crystal; symmetry; functional; enthalpy of formation [eV per atom]
NiPd2Al3 intermetallic; Cmmm, orthorhombic; DFT (r2SCAN); -0.80